Crystal & Case & Method & Remark & Result \\
\hline
gaseous W(CO)2(N2)⁺ & quartet, cation of: dicarbonyl(dinitrogen)tungsten & ωB97X-D3(BJ) & - & net atomic charge of tungsten in the Hirshfeld scheme 0.57 e; algebraically smallest Hirshfeld charge of an individual carbon monoxide ligand 0.09 e; highest Hirshfeld charge on any carbonyl ligand 0.12 e; Hirshfeld charge on the dinitrogen ligand 0.21 e; Hirshfeld atomic spin population of tungsten 2.58; min. Hirshfeld spin pop., single carbonyl ligand 0.16 \\
interstitial O in a non-crystalline In-Ga-Zn mixed oxide (In:Ga:Zn = 2:3:1 by moles of metal) & charge -2, as an oxide ion, with O bonded to Ga at 1.85 Å, Ga at 1.90 Å, Zn at 1.93 Å & r2SCAN meta-GGA & a learned potential made the glass & highest harmonic vibrational frequency of the defect atoms (host fixed) 662 cm-1; QTAIM charge of that O atom -1.31 e \\
interstitial O in amorphous InGaZnO4 of low density (5.24 g/cm³) & at a site where it rests at charge 0 as a peroxide ion, with O bonded to Ga at 1.89 Å, Zn at 2.11 Å, and O bonded to Ga at 1.93 Å, Zn at 2.18 Å & DD-PBE0 & a learned potential made the glass; not checked against measurements, and a related check on crystals missed; one site in one model & Ec − ε(0/2−) 1.60 eV; ε(0/2−) − Ev 2.14 eV \\
gas-phase reaction ScH3 + H2O → ScH2(OH) + H2 & - & ωB97M(2)//PBE0-D3(BJ) & not checked against measurements; the reactants first form a complex; the barrier from the reactants' complex may be much higher & ΔH^‡ at 298 K for one step, referenced to isolated reactants -107.0 kJ mol⁻¹ \\
clean C54 TiSi₂(001) surface & Al atom (bonded to 2 C and Cl, and to Si and Ti of the surface) of intact adsorbed AlMe2Cl, surface concentration Γ = 0.64 nm⁻² & r2SCAN+rVV10 & the thin slab distorts; the surface is metastable, as it has a lower form; at best metastable, as a reacted form is lower & smallest bonded Al–C distance 1.96 Å; max. Al-C bond distance 2.03 Å; d(Al–Cl) 2.34 Å; r(Al_ads–Si_surf) 2.45 Å; r(Al_ads–Ti_surf) 2.95 Å; z coordinate relative to the highest non-hydrogen atom of the slab without adsorbate 2.2 Å \\
gas-phase dissociation Mo(C2Me2)(CO)4 → Mo(CO)4 + MeC≡CMe & C2Me2: 2-butyne & ωB97M-V//ωB97X-D3(BJ) & not checked against measurements & bond dissociation energy at 0 K 1.75 eV \\
TiCl₄ on clean RuAl(110) & undissociated, 1.00 molecules/nm² & r2SCAN+rVV10 & this method missed its lab check; partly dissociated, with a bond stretched by over 18%; at best metastable, as a reacted form is lower in r2SCAN+rVV10 & E_ads (negative for stable adsorption) -3.06 eV \\
amorphous SiCN:H with a hydrogen content of 39 at.% (simulation cell Si₃₆N₂₂C₂₈H₅₄) & reaction Si-C + HBr → Si-Br + H-C of one molecule with one Si-C bond, 3 typical bonds, averaged & rev-vdW-DF2 on r2SCAN+rVV10 geometries & the same calculation in r2SCAN+rVV10 missed its lab check on reaction energies; the glass is a bond-switching model; many such bonds gave no path & ΔEr with respect to the isolated gas molecule and the empty glass host (exothermic if < 0) 0.47 eV \\
dissociation of adsorbed MoO₂(C₂H₅)Cl into adsorbed MoO₂(C₂H₄)Cl and H on Mo(110) & - & optB88-vdW//rev-vdW-DF2 & the same calculation in rev-vdW-DF2 missed its lab check & forward activation barrier from the adsorbed reactant 0.73 eV \\
dissociative electron attachment to gas-phase NbO(NH₂) yielding Nb(NH₂)⁻ + O & - & r2SCAN-D4//ωB97X-D3(BJ) & not checked against measurements & thermodynamic threshold energy at 0 K 6.96 eV \\
neutral loss of OH on electron ionization of gaseous SeO₂(OH)₂ (products: SeO₂(OH)⁺ + OH + 2 e⁻) & - & B2GP-PLYP-D3(BJ)//ωB97X-D3(BJ) & not checked against measurements & thermodynamic threshold energy at 0 K 12.99 eV \\
decomposition of adsorbed Rh(CH₂CHCH₂)₃ to adsorbed Rh(CH₂CHCH₂)₂ and adsorbed CH₂CHCH₂ on Rh(111) with 5.1 preadsorbed O atoms per nm² & supercell area of 1.57 nm² & r2SCAN+rVV10//rev-vdW-DF2 & the same calculation in rev-vdW-DF2 missed its lab check on clean surfaces' barriers; the clean surface was searched harder than the layer; only an estimate, as no saddle converged; the slab's lower magnetic state isn't used; the clean surface's value is doubtful & transition-state destabilisation relative to the clean surface, both energies referenced to the gas (positive = less stable) 0.01 eV \\
Si + Hg system (two neutral atoms in free space) & lowest electronic state obtained, classical binary collision, repulsive part of the potential only, energy in the centre-of-mass frame & scalar-relativistic Hartree-Fock & not checked against measurements & σm at 100 eV 4.14 Å²; σm at 300 eV 2.58 Å²; σm at 1000 eV 1.35 Å²; σm at 3000 eV 0.680 Å² \\
the gas-phase reaction SeMe(hmds) → SeMe + hmds & hmds: bis(trimethylsilyl)amido & a collision-limit estimate on PBE0-D3(BJ) & not checked against measurements & log10 of the upper-bound first-order rate constant (s⁻¹) in the high-pressure limit at 200 °C -8.0; log10 of the upper-bound first-order rate constant (s⁻¹) in the high-pressure limit at 300 °C -3.1; log10 of the upper-bound first-order rate constant (s⁻¹) in the high-pressure limit at 400 °C 0.2 \\
uncovered (110) face of tungsten & C atom (in C6H17N3Si; bonded to 2 H and N, and to 3 W of the surface) of reacted SiH(NMe2)3 (split into C6H18N3Si (on W) and H (on W)), surface concentration Γ = 0.88 nm⁻² & PBEsol ΔSCF on r2SCAN+rVV10 geometries & its lab check passed, but had no case like this; other products may be lower & C 1s core-level binding energy (CLBE, Fermi-level reference, aligned to one measured peak) 285.50 eV \\
Si(111), with one Cl on each top Si atom, then modified (Cl replaced by F: 7.8 per nm²) & recoil ejection of SiF from the surface, kick along the outward normal to the group SiF as a whole, which has 3 Si-Si bonds to the surface and whose Si lies 1.61 Å below the highest atom, 1.15 nm² cell at 0 K, one trajectory after a recoil of 7.584 eV & r2SCAN molecular dynamics & - & normal component of the SiF kinetic energy after 9.47 fs 6.67 eV; normal component of the SiF kinetic energy after 20.12 fs 4.55 eV; normal component of the SiF kinetic energy after 33.9 fs 2.53 eV; normal component of the SiF kinetic energy after 50.61 fs 1.87 eV; normal component of the SiF kinetic energy after 69.39 fs 1.43 eV; normal component of the SiF kinetic energy after 92.28 fs 1.08 eV \\